First-principles data

TASK gives interstitial H near the interface of amorphous Al2O3 on ZnO(11-20) (0.8 Å into the ZnO from interface 1, bonded to 1 O at charge +1, bonded to 2 Zn at charge -1) (remark: one site in one model; one charge is only metastable; not converged with the cell's size; its depth differs with its charge; the same calculation in HSE06 missed its lab check) a +1/0 trap level above the ZnO valence band edge of 4.35 eV and a +1/-1 trap level above the ZnO valence band edge of 2.29 eV. HISS gives chlorine substituting for oxygen in amorphous gallium zinc oxide with Ga:Zn = 2:1 (O site originally coordinated by two Ga at 1.82 and 1.84 Å and one Zn at 1.95 Å) (remark: a learned potential made the glass; not checked against measurements; one site in one model; one of its charges may have a lower form; includes a lasting rearrangement of the glass) a transition level (+1/-1) below E$_c$ of -0.46 eV. r2SCAN+rVV10 predicts that the reaction Ge-S + H2 → Ge-H + H-S of one molecule with one Ge-S bond in a-GeS$_2$ (one bond chosen for a low-lying TS, d(Ge–S) = 2.33 Å, ∠Ge–S–Ge = 76° and 81° from this bond, 4 S on the attacked Ge, 3 Ge on the leaving S) (remark: this method missed its lab check on reaction energies; a learned potential made the glass) has an E(product) − E(empty glass) − E(free molecule) of -0.34 eV. PBEsol ΔSCF on r2SCAN+rVV10 geometries gives a C atom (bonded to 2 H, C and Si) of intact adsorbed (3-aminopropyl)triethoxysilane on bare Mo(110) (coverage 0.65 per nm²) (remark: not checked against measurements) a core-level C 1s binding-energy shift (relative to C bonded to 2 H, C and Si in gaseous APTES, after adding the adsorbate-free surface's work function) of 0.02 eV. PBEsol on HSE06 geometries predicts that C on Si's site next to vanadium (V, which isn't a vacancy) on Si's site in 4H-SiC (P63mc) (4H polytype, charge -1, spin 1, on the quasi-cubic site of Si and the quasi-cubic site of Si, about C1 symmetry, nucleus: V with 4 C at 2.01 to 2.05 Å, part of the defect and with the most spin) has a spin density integrated over the atom's Voronoi cell of 1.671 electrons. DFT-r2SCAN gives a Ga atom (bonded to 4 O; 2.83 Å from the defect) at interstitial H (charge -1; as H on metal; nearest metals In at 1.8 Å, In at 2.1 Å, Ga at 2.7 Å, Ga at 2.8 Å and In at 3.2 Å) in amorphous indium gallium zinc oxide with an atomic ratio of In:Ga:Zn = 2:3:1 (remark: such values missed their lab check; a learned potential made the glass; the structure isn't a minimum in HSE06; usually not the lowest form at this charge; includes a lasting rearrangement of the glass) a gallium-71 quadrupolar coupling C_Q of -22.2 MHz and a quadrupolar asymmetry parameter η$_Q$ of 0.77. r2SCAN on HSE06 geometries gives the gallium-vacancy pair (Ga$_{Mg}$–V$_{Mg}$) in magnesia (Fm-3m) (charge 0, spin 1/2, about Cs symmetry, nucleus: O with 5 Mg at 2.13 to 2.23 Å, with the most spin) (remark: HSE06, which gave the structure, may spread the hole too far) a ¹⁷O quadrupole coupling constant of -10.9 MHz and a spin density integrated over the atom's Voronoi cell of 0.600 electrons. one-shot HSE06 on r2SCAN+rVV10 orbitals and geometries predicts that a free-standing (10-11) film of 6 cation layers cut from hexagonal (P-3m1) La2O3 (indexed on a 3.9 × 3.9 × 6.1 Å cell, 2×1 cell, with 3 H2O taken up on each face per 55 Å² cell) (remark: not checked against measurements; sensitive to the arrangement of H; the k-mesh can miss a band edge) has an EA (bulk band edge, mean of both faces) of 0.61 eV. rev-vdW-DF2 gives the solid phase of Os$_3$(CO)$_9$Se$_2$ (P-1 molecular crystal with 2 formula units in the primitive unit cell) a minimum intermolecular Os–O distance of 3.93 Å. PBE0-D3(BJ)//ωB97X-D3(BJ) gives the homogeneous gas reaction Ti(CH$_3$)Cl$_3$ + OH → Ti(CH$_2$)Cl$_3$ + H$_2$O (abstraction route) (remark: the same calculation in ωB97M-V missed its lab check on activation energies) an activation enthalpy ΔH‡ at 298 K for the doublet pathway from isolated reactants of -9.4 kJ/mol. r2SCAN+rVV10 predicts that a freestanding (111)-oriented HfO$_2$ thin film 5 cation layers thick, cut from the ferroelectric orthorhombic Pca2_1 phase (polar axis c, 1 O²⁻ added on the positive face and 1 O²⁻ removed from the negative face per 45 Å² cell) (remark: not checked against measurements; includes the effect of the field from its faces' net charge) has a formation energy per surface charge pair, referenced to the bare film (negative values are favorable) of -0.005 eV. PW6B95-D3(BJ)//ωB97X-D3(BJ) predicts that the reactant complex of the gas-phase ligand exchange Cu(hfac)(cod) + BH3 → CuH(cod) + BH2OC(CF3)(CHC(CF3)(O)) (singlet; cod: 1,5-cyclooctadiene, hfac: hexafluoroacetylacetonate) (remark: not checked against measurements) has a ΔH_298 with respect to the isolated reactants of -66.1 kJ/mol. DFT-HSE06 gives anion-substituted WZ ZnO ([S] = 8.33% of anions) (supercell of Zn$_{48}$O$_{44}$S$_4$, σ$_{ij}$ = 0 for all components) (remark: not checked against measurements) a kt² of 6.4 %. DFT-r2SCAN predicts that O diffusion along the Σ5 (210)[001] symmetric tilt grain boundary in fcc Cu (remark: this method missed its lab check) has an oxygen interstitial migration energy in the [001] direction of 0.34 eV and an oxygen interstitial migration energy in the [1-20] direction of 0.67 eV. transition-state theory with Eckart tunneling on PBE0-D3(BJ)//ωB97X-D3(BJ) predicts that the gas-phase formation of VHCl3 and SiH3SiH2Cl from VCl4 and Si2H6 via ligand exchange (remark: not checked against measurements) has a common logarithm of the high-pressure limiting rate coefficient in cm³ molecule⁻¹ s⁻¹ at 100 °C of -27.1, a common logarithm of the high-pressure limiting rate coefficient in cm³ molecule⁻¹ s⁻¹ at 200 °C of -24.3, a common logarithm of the high-pressure limiting rate coefficient in cm³ molecule⁻¹ s⁻¹ at 300 °C of -22.5 and a common logarithm of the high-pressure limiting rate coefficient in cm³ molecule⁻¹ s⁻¹ at 400 °C of -21.1. DFT-PBEsol gives the band of the rock of CH3 bonded to Si (mixed with the bend of OH bonded to two Al; 4 modes per cell) at the reacting site before the step O-H* + O-SiMe2(NMe2)* → (O)2SiMe2* + HNMe2 (earlier: SiMe2(NMe2)2 binds at O-H and loses NMe2 as HNMe2) on hydroxylated α-Al$_2$O$_3$(0001) slab bearing 15.3 bridging OH per square nanometer of surface (lateral cell size 1.4 nm²) (remark: such values missed their lab check in r2SCAN+rVV10) an intensity-weighted band centre (harmonic) of 771 cm^-1. LDA on PBEsol geometries predicts that random substitution of tungsten by tin in wolfram (Im-3m) (c = 6.0/100 per lattice site) has a DOS at E$_F$ of 0.43 states/(eV atom). rev-vdW-DF2 predicts that an ordered monolayer of the amine C18H39N (R-NH2 → RNH2*, R = octadecyl) on bare Al(111) (3.63 molecules per nm², 1 per cell) (remark: this kind of calculation missed its lab check) has a SAM thickness (uncoated surface's top atom to molecules' top atom, H atoms excluded) of 17.3 Å. DFT-r2SCAN predicts that magnesium at the zirconium position in monoclinic zirconium oxide (P2$_1$/c) (total magnetic moment 1 μB for q = -1 and 0 μB for q = -2) (remark: one charge is never the lowest (negative U); such energies were too low in their lab check) has a vertical emission energy for radiative electron capture at charge state -1 of 2.70 eV. LAK on r2SCAN geometries predicts that Pmc21 MgZnO$_2$ doped with 2.6×10^21 cm^-3 Hf on Zn sites (12.5% substitution) (ordered-alloy model without spin-orbit coupling, periodic arrangement of neutral dopant atoms, undoped bulk r2SCAN cell dimensions) (remark: not checked against measurements; the host is distorted throughout the cell) has a ΔE on doping of the lowest split VBM level of -0.471 eV, a spectral weight of the lowest sublevel of the split valence band edge of 16 %, a change in energy with doping of the next-to-lowest level arising from valence band edge splitting of -0.109 eV and a weight of the second-lowest split VBM level in the spectral function of 48 %. RPBE//r2SCAN+rVV10 gives the reaction As2(g) → As2* (adsorption of a growth species) on clean InAs(111)B-2×2 (1.92 nm² cell) (remark: not checked against measurements; a bond of the slab itself opens) an energy of adsorption (negative when energetically favourable) of -0.06 eV. RPBE//rev-vdW-DF2 predicts that RhCl(ads) on (Al,Rh)-terminated RhAl(110) with Al(CH$_3$)(ads) already present at 5.9 nm⁻² (simulation cell of 1.01 nm² in the surface plane) (remark: the same calculation in rev-vdW-DF2 missed its lab check on clean surfaces) has an energy of formation from Rh(s), HCl(g) and H$_2$(g) of -0.86 eV and a ΔE$_{ads}$ relative to the clean surface (positive = weaker adsorption) of -0.89 eV. DFT-r2SCAN gives antimony at the silicon position in disilicon dinitride oxide (Cmc2$_1$) (total magnetic moment 1 μB for q = 0 and 0 μB for q = -1) (remark: such values missed their lab check) a Franck–Condon shift d$_{FC}$ in charge state 0, from the geometry of charge state -1 of 1.18 eV, a Huang–Rhys factor on the q = 0 potential energy surface, starting from the q = -1 structure of 39, an effective vibrational energy ħΩ of the charge 0 state along the 0/-1 configuration coordinate of 25 meV, a Franck–Condon shift d$_{FC}$ in charge state -1, from the geometry of charge state 0 of 1.30 eV, a Huang–Rhys factor on the q = -1 potential energy surface, starting from the q = 0 structure of 37 and an effective vibrational energy ħΩ of the charge -1 state along the 0/-1 configuration coordinate of 30 meV. ωB97M-V//ωB97X-D3(BJ) predicts that gaseous Cu(CH3N(CH3)CH2CH(CH2)O)(dmap) (dmap: 1-dimethylamino-2-propoxide) (remark: a species has a lower, rearranged form) has a triplet energy relative to the singlet state of 16.6 kJ/mol.